We ran DFT-PBEsol on MgScGa(0 0 1) (space group Pnma) (4.1 Å slab) and found that its density of states within about 0.2 eV of the Fermi level is 1.220 states/eV per atom.

We ran DFT-PBEsol on UPb₂(1 0 0) (space group Cmmm) (6.7 Å slab) and found that its density of states within about 0.2 eV of the Fermi level is 1.927 states/eV per atom and its spin polarisation near the Fermi level is 21.25 %.

We ran DFT (LDA) on Pd3Se2 (space group R32) and found that its density of states within about 0.2 eV of the Fermi level is 0.352 states/eV per atom.

We ran DFT-r2SCAN on a 2D sheet of Sn₂Te₂Se (space group R3̄m) (1-layer slab) (remark: doubtful: the k-mesh, or the interpolation on it, may be too coarse) and found that its density of states within about 0.2 eV of the Fermi level is 0.421 states/eV per atom.

When Cu4Zn3Al2 (space group P-3m1) is calculated with DFT (LDA), the density of states within about 0.2 eV of the Fermi level is 0.170 states/eV per atom.

We ran DFT-r2SCAN on TlNiO₃(1 0 0) (space group Pnma) (10.6 Å slab) and found that its density of states within about 0.2 eV of the Fermi level is 0.154 states/eV per atom, its spin polarisation near the Fermi level is 97.39 % and its largest spin moment on one atom is 0.945 μB.

When the (110) surface of Zr4MnRh3 (space group P4/mmm) (6.8 Å film) is calculated with DFT-r2SCAN (remark: doubtful), the density of states within about 0.2 eV of the Fermi level is 0.719 states/eV per atom.

When the (110) surface of Mn2FeAl3 (space group P4/mmm) (4.0 Å film) is calculated with PBEsol+SOC, the density of states within about 0.2 eV of the Fermi level is 0.737 states/eV per atom, the largest spin moment on one atom is 2.890 μB and the largest orbital moment on one atom, in size is 0.047 μB.

When Au₂In₆Sn(101̄0) (space group P3̄m1) (16.1 Å slab) is calculated with DFT-r2SCAN (remark: doubtful), the density of states within about 0.2 eV of the Fermi level is 0.321 states/eV per atom.

When YNiP₂(1 0 0) (space group I4̄m2) (9.4 Å slab) is calculated with DFT-r2SCAN, the density of states within about 0.2 eV of the Fermi level is 0.454 states/eV per atom.

We ran MVS on the (11-20) surface of CaPtAs (space group P-6m2) (10.5 Å film) and found that its density of states within about 0.2 eV of the Fermi level is 0.332 states/eV per atom.

When a (101̄0)-oriented slab of Cu₂Al (thickness ≈ 11 Å, indexed as {211} in the underlying cubic cell, In substituted for the outermost Al) is calculated with DFT-HSE06, the density of states within about 0.2 eV of the Fermi level is 0.242 states/eV per atom.

When WCoNi₂ (space group I4/mmm) is calculated with DFT-PBEsol, the density of states within about 0.2 eV of the Fermi level is 0.790 states/eV per atom, the mean Fermi velocity is 2.676 10⁵ m/s, the shear modulus (Hill average) is 124.1 GPa, the Young's modulus (Hill average) is 325.3 GPa, the elastic constant C11 is 389.7 GPa and the elastic constant C12 is 261.0 GPa.

We ran vdW-DF2 on a (100)-oriented slab of Ta₄Mo (thickness ≈ 11 Å, indexed as {210} in the underlying cubic cell, Zr substituted for the outermost Ta) and found that its density of states within about 0.2 eV of the Fermi level is 1.195 states/eV per atom.

We ran DFT-r2SCAN on Mo₃N₂(101̄1) (space group R3̄m) (9.8 Å slab) and found that its density of states within about 0.2 eV of the Fermi level is 0.568 states/eV per atom.

We ran DFT-PBEsol on a (100) film of SrAuBi2 (about 7 Å thick (on the ordered crystal's own axes), with Ba for the outermost Sr) (remark: doubtful) and found that its density of states within about 0.2 eV of the Fermi level is 0.608 states/eV per atom.